Calculated properties

r2SCAN predicts that a freestanding 1.19-nm-thick (110)-oriented thin film of ScAl in Pm-3m, No. 221 (at 300 K, for charge transport in the [001] direction in a slab of 5 atomic planes) (remark: not checked against measurements) has a ballistic conductance normalised to width of 6.22 G₀/nm, a ballistic conductance per unit cross-sectional area of 0.404 ×10¹⁵ S/m², a specific ballistic conductance (G/A) divided by its bulk value of 1.06 and a (σ/τ)/(σ/τ)_bulk at equal constant τ of 0.909. ωB97X-D3(BJ) predicts that the transition state for the gas-phase ligand-exchange reaction TaH3(CH3O)2 + AlH3 → TaH4(CH3O) + AlH2(CH3O) (along the singlet reaction coordinate) has a distance between the Ta and O atoms of the bond being broken of 1.92 Å, a breaking-bond Ta-O MBO of 0.90, a distance between the Al and H atoms of the bond being broken of 1.71 Å, a breaking-bond Al-H MBO of 0.52, a Ta-H distance (forming bond) of 1.98 Å and a Mayer bond order of the forming Ta-H bond of 0.42. r2SCAN+rVV10 gives a surface Hf atom (bonded to 6 O; 0.9 Å below the adsorbate-free surface's top heavy atom) beside intact adsorbed BCl3 on clean monoclinic HfO2(001) surface (adsorbed at a surface density of 0.95 × 10¹⁴ per cm²) (remark: the surface is metastable, as it has a lower form; at best metastable, as a reacted form is lower; a bond of the surface opens) a min. Hf-O bond distance of 2.01 Å and a maximum Hf–O bond length of 2.25 Å. harmonic transition-state theory on rev-vdW-DF2 predicts that (CH3)2NNH2* → CH3N(CH2)NH2* + H* on Mo(110) precovered with 10.7 F/nm² (A = 1.12 nm²) (remark: this method missed its lab check on clean surfaces' barriers; the layer rearranges into a higher form than its reference, and a lower one may exist; the layer has a lower arrangement that the search missed; the barrier may be too high, as the path starts above the reactants' lowest state; may be too fast, as any rise to the separated fragments isn't counted) has a log10 of the forward rate constant in s⁻¹ at 200 °C of 6.3, a log10 of the forward rate constant in s⁻¹ at 300 °C of 7.5 and a log10 of the forward rate constant in s⁻¹ at 400 °C of 8.3.